Computed values

- thermal ALD of Ru on Ru(0001) from Ru(EtCp)(dmpd), then O3, then H2, doses: 10 Pa for 2 s then 100 Pa for 10 s then 100 Pa for 10 s, with 5 s purges, dmpd: 2,4-dimethylpentadienyl: a mean-field microkinetic model on r²SCAN+rVV10//rev-vdW-DF2 (worse than guessing on published processes) (remark: this model missed its lab check; the model has no sink for the precursor's carbon, so any that stays limits growth) T_low of the atomic layer deposition window, scanned from 50 to 400 °C 225 °C
- low-density amorphous InGaZnO4 (5.24 g/cm³), metal atom (of those within 4 Å) whose 1s level changes most at interstitial H (charge +1): HSE06 on r²SCAN geometries (remark: such values missed their lab check, which had only other elements; a learned potential made the glass; some sites include a lasting rearrangement of the glass) unsigned ¹¹⁵In QCC (C_Q), avg. of 6 In sites 241 MHz, magnitude of the ¹¹⁵In NQCC C_Q, lowest of 6 In-occupied sites 157 MHz, maximum magnitude of the ¹¹⁵In quadrupolar coupling constant C_Q over 6 In sites 271 MHz, ¹¹⁵In C_Q magnitude std. dev. (1σ, 6 In sites) 42 MHz
- α-quartz silicon dioxide [P3221, #154], fluorine at the oxygen position complexed with a fluorine interstitial, charge -1, spin 1/2, about C1 symmetry, nucleus: O with 2 Si at 1.60 to 1.69 Å, 3.41 Å from the atom with the most spin: HSE (remark: this charge is never the stable one) ¹⁷O HFC principal value Aii (lowest in magnitude) -12.4 MHz, intermediate-magnitude principal value of the ¹⁷O hyperfine tensor -12.5 MHz, ¹⁷O principal hyperfine coupling constant (largest in magnitude) -19.5 MHz, core-polarization contribution to the ¹⁷O isotropic hyperfine coupling constant 1.41 MHz
- β-Si3N4 [P63/m], Ag on Si's site, net spin 1 μB at charge -2 and 0 μB at charge -3: r²SCAN + one-dimensional multiphonon theory with HSE06 coupling (remark: from an extrapolated curve; other routes probably dominate; such values missed their lab check badly, and real capture can be far faster) σp(T = 300 K) for direct multiphonon capture of a hole at a defect of charge -3 9.7e-23 cm²